| formula | case | method | remark | min. d(Mo–Ni), adsorbate Mo to surface Ni [Å] |
|---|---|---|---|---|
| MoO₂Cl₂ adsorbed on the clean Ni(100) surface | coverage 1.04 per nm², intact | rev-vdW-DF2 | at best metastable, as a reacted form is lower in r2SCAN+rVV10 | 2.47 |